Simulation summary

r2SCAN-L run on Ta2MoN3 (space group R32) finished: average volume per atom = 11 Å^3/atom